We ran hybrid DFT (HSE06) on Ta5Mn4Ir (P4/mmm) (+2.4% uniaxial strain along [110], other dimensions held) and found that its electronic DOS in a window of about ±0.2 eV centered on the Fermi energy is 0.424 states/eV per atom.
When CoSn (C2/m, monoclinic) is calculated with AM05, the electronic DOS in a window of about ±0.2 eV centered on the Fermi energy is 0.796 states/eV per atom.
We ran WC on Cr2N (I41/amd, tetragonal) and found that its electronic DOS in a window of about ±0.2 eV centered on the Fermi energy is 0.992 states/eV per atom.
We ran DFT-LDA on Cl6IrKLi (P312, trigonal) and found that its electronic DOS in a window of about ±0.2 eV centered on the Fermi energy is 0.860 states/eV per atom, its electron spin polarization in an energy window around E_F is -45.01 % and its maximum atom-resolved spin moment is 0.474 μ_B.